Task: estimate the HSE06 result for near-interface oxygen vacancy in a-ZrO2/a-SiO2 (3.0 Å into the amorphous ZrO2 from interface 2, at a site bonded to 4 Zr) (remark: one site in one model).
Answer: total spin magnetization in charge state +2 0.00 μB and smallest Zr-Zr interatomic distance across the vacant site (charge state +2) 3.35 Å

Task: estimate the HSE06 result for V_Al near the interface of coherently strained Al0.5Ga0.5N on GaN(0001) (1.0 Å into the Al0.5Ga0.5N from interface 2, the N face, (000-1), of GaN against Al0.5Ga0.5N, at a site bonded to 4 N) (remark: one site in one model; the defect moves or rebonds away from this site).
Answer: total spin magnetization in charge state +2 1 μB, smallest N-N interatomic distance across the vacant site (charge state +2) 1.42 Å and Hirshfeld spin population of the most spin-polarized atom, N, charge state +2 0.59 μB

Q: What does HSE06 give for an O vacancy with added N near the interface of amorphous HfO2 on amorphous In2O3 (2.4 Å into the amorphous In2O3 from interface 1) (remark: one site in one model)?
A: The total spin magnetization in charge state +5 is 0.00 μB, the minimum bond length at the N atom (N–O bond), charge state +5 is 1.236 Å and the IAO charge on the nitrogen atom (q = +5) is 0.38 e.

Task: estimate the HSE06 result for C occupying one Si site near the interface between (11-20)-oriented 4H-SiC and its SiO2 overlayer (2.0 Å into the amorphous SiO2 from interface 2, at a site bonded to 1 C + 3 O) (remark: one site in one model).
Answer: total spin magnetization in charge state -2 0.00 μB, minimum bond length at the C atom (C–O bond), charge state -2 1.290 Å and IAO charge on the carbon atom (q = -2) 0.24 e